Calculated properties

In experiments on unstrained CSi (3C, F-43m), the smallest direct gap is 6.0 eV (298 K). We ran HSE06@PBE on CSi (#156) (biaxial ε$_∥$ = +1.2%, (10$\bar{1}$0) plane) and found that its calculated minimum direct energy gap is 3.896 eV.
When ClOY (#129) is calculated with HSE06@PBE, the calculated minimum direct energy gap is 6.441 eV.